the reaction HCOOH* → COOH* + H* on Ru(0001) precovered with 1.9 (EtCp) per nm², 1.59 nm² cell / r2SCAN+rVV10//rev-vdW-DF2 (remark: the same calculation in rev-vdW-DF2 missed its lab check on clean surfaces' barriers) / E_TS − E_IS, with the adsorbed reactant as initial state 0.15 eV / reverse activation energy relative to the separately adsorbed products 1.11 eV
dissociation step *Rh(PF3)2 → *Rh(PF3) + *PF3 on the (211) facet of Rh / optB88-vdW//rev-vdW-DF2 (remark: the same calculation in rev-vdW-DF2 missed its lab check; the saddle is mainly another motion than the bond's breaking) / E_TS − E_IS, with the adsorbed reactant as initial state 0.11 eV
conversion of the ring species cyclo[C(CHCH2)CHCHCHCH]* to cyclo[C(CHCH)CHCHCHCH]* with release of H* onto Al/Co-terminated CoAl(110) / RPBE//rev-vdW-DF2 / E_TS − E_IS, with the adsorbed reactant as initial state 0.46 eV
formation of acac_ads and H_ads from Hacac_ads on the Mo(111) slab, Hacac: acetylacetone (enol), acac: acetylacetonate / RPBE//rev-vdW-DF2 / E_TS − E_IS, with the adsorbed reactant as initial state 0.51 eV / transition-state energy relative to the gas-phase reactant -0.25 eV
reaction cyclo[CH(SiCl)CHCHCHCH]* → (Cp)* + SiCl* on Si-terminated CoSi2(111) / r2SCAN+rVV10//rev-vdW-DF2 (remark: the same calculation in rev-vdW-DF2 missed its lab check) / E_TS − E_IS, with the adsorbed reactant as initial state 0.81 eV
reaction TiCl4* → TiCl3* + Cl* on Si-terminated C54-TiSi2(111) precovered with 5.9 Cl per nm², slab cell with a surface area of 1.36 nm² / optB88-vdW//rev-vdW-DF2 (remark: the same calculation in rev-vdW-DF2 missed its lab check on clean surfaces' barriers; the surface itself rearranges; the layer rearranges into a higher form than its reference, and a lower one may exist) / E_TS − E_IS, with the adsorbed reactant as initial state 0.61 eV
decomposition of the CuH adsorbate to Cu and H adatoms on copper (111) / optB88-vdW//rev-vdW-DF2 (remark: the same calculation in rev-vdW-DF2 missed its lab check) / E_TS − E_IS, with the adsorbed reactant as initial state 0.02 eV
formation of cyclo[CH2CH2CH2CHCH2CH2CHCH]* and H* from cyclo[CH2CH2CH2CH2CH2CH2CHCH]* on the Ir(211) facet / r2SCAN+rVV10//rev-vdW-DF2 (remark: the same calculation in rev-vdW-DF2 missed its lab check) / E_TS − E_IS, with the adsorbed reactant as initial state 0.54 eV / transition-state energy relative to the gas-phase reactant -2.27 eV
reaction Ti(N(CH3)2)2Cl2* → Ti(N(CH3)2)Cl2* + N(CH3)2* on Al-terminated γ-TiAl(110) / rev-vdW-DF2 (remark: this method missed its lab check) / E_TS − E_IS, with the adsorbed reactant as initial state 0.67 eV / transition-state energy relative to the gas-phase reactant -1.66 eV
transformation of surface-bound Ta(NH)Cl5 into surface-bound Ta(HCl)NCl4 on the nitrogen-terminated (10-11) face of epsilon-TaN / RPBE//rev-vdW-DF2 (remark: the path may rise further; only an estimate, as no saddle converged; the top lies below the separated reactants or products) / E_TS − E_IS, with the adsorbed reactant as initial state 0.62 eV
surface decomposition of Al(C2H5)I2* to Al(C2H5)I* + I* on the Al termination of Al3Ti(110) / rev-vdW-DF2 (remark: this method missed its lab check) / E_TS − E_IS, with the adsorbed reactant as initial state 0.04 eV / transition-state energy relative to the gas-phase reactant -2.03 eV
CH3CHCH* dissociation to CH2CHCH* + H* over the hexagonal MoSi2(10-11) surface with Si termination / RPBE//rev-vdW-DF2 / E_TS − E_IS, with the adsorbed reactant as initial state 1.25 eV
dissociation of adsorbed SiN into adsorbed N and Si on Al/Ir-terminated IrAl(110) / rev-vdW-DF2 (remark: this method missed its lab check) / E_TS − E_IS, with the adsorbed reactant as initial state 0.72 eV
the reaction Ti(CH3CH(CH3)O)4(NH)* → Ti(CH3CH(CH3)O)3(NH)* + CH3CH(CH3)O* on N/Ti-terminated TiN(100) / RPBE//rev-vdW-DF2 / E_TS − E_IS, with the adsorbed reactant as initial state 0.83 eV
cyclo[C(CH2CH3)(SiCl3)CHCHCHCH]* decomposition to adsorbed ethylcyclopentadienyl and SiCl3* over Ni/Si-terminated NiSi(111) / optB88-vdW//rev-vdW-DF2 (remark: the same calculation in rev-vdW-DF2 missed its lab check; a lower path, on which other bonds change too, may exist) / E_TS − E_IS, with the adsorbed reactant as initial state 1.64 eV / transition-state energy relative to the gas-phase reactant -0.12 eV
reaction AlH(N(CH3)3)* → Al(N(CH3)3)* + H* on Al-terminated Al3Ta(110) / rev-vdW-DF2 (remark: this method missed its lab check; the saddle has no imaginary mode on a rigid slab) / E_TS − E_IS, with the adsorbed reactant as initial state 0.47 eV
CH3CHCCCH2* ⟶ CH3CCCCH2* + H* dissociation on the mixed Ru/Si-terminated (110) facet of RuSi (CsCl type) / r2SCAN+rVV10//rev-vdW-DF2 (remark: the same calculation in rev-vdW-DF2 missed its lab check) / E_TS − E_IS, with the adsorbed reactant as initial state 1.24 eV / transition-state energy relative to the gas-phase reactant -1.50 eV
reaction AlH3(N(CH3)3)* → AlH2(N(CH3)3)* + H* on Al/Ni-terminated NiAl(110) precovered with 22.4 Ni per nm², slab cell with a surface area of 0.94 nm² / RPBE//rev-vdW-DF2 (remark: a bond is so stretched that an adsorbate may be little more than its pieces; an adsorbed state may be short-lived; it may split as it lands; the top lies below the separated reactants or products) / E_TS − E_IS, with the adsorbed reactant as initial state -0.01 eV
surface decomposition of Nb(CH3)* to Nb(CH2)* + H* on the Si termination of NbSi2(10-12) / rev-vdW-DF2 (remark: this method missed its lab check; the barrier may be too low, as DFT didn't follow the whole path) / E_TS − E_IS, with the adsorbed reactant as initial state 1.12 eV